{"compound": "KGaSe2", "space_group": "C2/c", "system": "(001) surface, 10.7 Å film", "method": "r2SCAN+rVV10", "valence band maximum below the vacuum level [eV]": 5.60}